First-principles data

rev-vdW-DF2 gives antimony on the germanium site (site 2 of 3) in Ge7Si (space group R3, No. 146) (1 in 28) a density of states within about 0.4 eV of the Fermi level of 0.245 states/eV per atom. r2SCAN+D4 predicts that AuSb2 (space group Pa-3, No. 205) has a density of states within about 0.4 eV of the Fermi level of 0.403 states/eV per atom. rev-vdW-DF2 predicts that a neutral arsenic self-interstitial in LaOs4As12 (space group Im-3, No. 204) (34-atom cell) has a density of states within about 0.4 eV of the Fermi level of 0.102 states/eV per atom. SCAN gives TaMoCN (space group P3m1, No. 156) a density of states within about 0.4 eV of the Fermi level of 0.298 states/eV per atom. PBEsol gives yttrium on the thorium site in ThSbTe (space group P4/nmm, No. 129) (1 in 8) a density of states within about 0.4 eV of the Fermi level of 0.481 states/eV per atom. RPBE gives neutral nitrogen at an interstitial site in L12 PdAu3 (space group Pm-3m, No. 221) (32-atom cell) a density of states within about 0.4 eV of the Fermi level of 0.334 states/eV per atom. PBE+D3 predicts that epsilon-Ag3Sn (space group Pmmn) has a density of states within about 0.4 eV of the Fermi level of 0.260 states/eV per atom. revTPSS predicts that carbon on the boron site in YB6 (space group Pm-3m, No. 221) (4.17% C) has a density of states within about 0.4 eV of the Fermi level of 0.127 states/eV per atom. PBEsol predicts that a neutral nickel monovacancy in Ni4CuAl5 (space group P4/m, No. 83) (30-atom cell) has a density of states within about 0.4 eV of the Fermi level of 0.352 states/eV per atom. AM05 gives TaNbW2Si8 (space group P-1) a density of states within about 0.4 eV of the Fermi level of 0.250 states/eV per atom. PBEsol predicts that arsenic on the phosphorus site in InP3 (space group R-3m, No. 166) (4.17% As) (remark: doubtful) has a density of states within about 0.4 eV of the Fermi level of 0.142 states/eV per atom. PBE gives arsenic on the carbon site (3-fold site) in TiAl3C3 (space group P63/mmc, No. 194) (1 in 18) a density of states within about 0.4 eV of the Fermi level of 0.242 states/eV per atom. LDA gives arsenic on the selenium site in a sheet of FeSe (5.56% As) (remark: doubtful) a density of states within about 0.4 eV of the Fermi level of 0.804 states/eV per atom. r2SCAN gives NaAlSi (space group P4/nmm, No. 129) a density of states within about 0.4 eV of the Fermi level of 0.107 states/eV per atom. PBEsol predicts that Si6CGe5 (space group P3m1, No. 156) has a density of states within about 0.4 eV of the Fermi level of 0.088 states/eV per atom. RPBE gives InGa2As2Sb (space group P3m1, No. 156) a density of states within about 0.4 eV of the Fermi level of 0.031 states/eV per atom. PBE+D3(BJ) predicts that zirconium on the hafnium site (site 3 of 4) in Hf4S2Se3Te3 (space group P3m1, No. 156) (1 in 12) (remark: doubtful) has a density of states within about 0.4 eV of the Fermi level of 0.202 states/eV per atom. r2SCAN predicts that NbSi2 (space group P3112, No. 151) has a density of states within about 0.4 eV of the Fermi level of 0.308 states/eV per atom. PBEsol predicts that Ta4NbC5 (space group C2/m, No. 12) has a density of states within about 0.4 eV of the Fermi level of 0.325 states/eV per atom. r2SCAN+SOC predicts that Zr3Sn (space group Fm-3m, No. 225) has a density of states within about 0.4 eV of the Fermi level of 1.130 states/eV per atom. rev-vdW-DF2 gives Hf2TaNbWC5 (space group Cm, No. 8) a density of states within about 0.4 eV of the Fermi level of 0.310 states/eV per atom and an energy of mixing from Hf2TaNb2C5 and Hf2TaW2C5 in the C2/m structure of -3.415 meV/atom. vdW-DF2 gives nitrogen on the sulfur site in NbSTe (space group P-6m2, No. 187) (1 in 8) (remark: doubtful) a density of states within about 0.4 eV of the Fermi level of 0.828 states/eV per atom. r2SCAN+rVV10 predicts that chlorine on the sulfur site (site 3 of 3) in MoReS3Te (space group P3m1, No. 156) (8.33% Cl) has a density of states within about 0.4 eV of the Fermi level of 0.432 states/eV per atom. PBEsol gives PdAuPb8 (space group C222, No. 21) (remark: doubtful: the average over energy may be far from the value at the Fermi level itself, and can even change the other way) a density of states within about 0.4 eV of the Fermi level of 0.507 states/eV per atom. PBE gives TiNbGe4 (space group C2, No. 5) a density of states within about 0.4 eV of the Fermi level of 0.509 states/eV per atom. PBE predicts that MoSiO4 (space group Cmmm, No. 65) (remark: doubtful: the cell's symmetry or starting geometry may have kept it from a lower structure) has a density of states within about 0.4 eV of the Fermi level of 0.339 states/eV per atom. PBEsol predicts that TaNbAl6 (space group C2/m) has a density of states within about 0.4 eV of the Fermi level of 0.167 states/eV per atom. PBE gives SnSi2CGe2 (space group Imm2, No. 44) a density of states within about 0.4 eV of the Fermi level of 0.220 states/eV per atom. PBEsol predicts that TiCo2Al2 (space group I4mm, No. 107) has a density of states within about 0.4 eV of the Fermi level of 0.759 states/eV per atom. r2SCAN+SOC predicts that BiSb3 (space group Fm-3m, No. 225) (remark: doubtful) has a density of states within about 0.4 eV of the Fermi level of 0.594 states/eV per atom. PW91 gives Si2CGe (space group P3m1, No. 156) a density of states within about 0.4 eV of the Fermi level of 0.145 states/eV per atom. rev-vdW-DF2 gives a neutral titanium monovacancy (3-fold site) in Ti2OSSe (space group P-6m2, No. 187) (30-atom cell) a density of states within about 0.4 eV of the Fermi level of 0.482 states/eV per atom.